Calculated properties

Within r2SCAN+DMFT at 600 K with a fixed double counting, paramagnetic, Mn₂FeSi (F-43m, #216) (double counting: fixed, kelvin: 600) is found to have a DMFT spectral gap in the paramagnetic state of 0.0 eV.

Within r2SCAN+DMFT at 600 K with a fixed double counting, paramagnetic, CuMnTe₄ (P2₁/c, #14) (double counting: fixed, kelvin: 600) is found to have a DMFT spectral gap in the paramagnetic state of 0.0 eV, a maximum persistent local moment μ_loc (one Cartesian component, paramagnetic DMFT) of 3.86 μB and a largest equal-time local moment ⟨m_z²⟩^(1/2) from dynamical mean-field theory (DMFT) of 3.99 μB.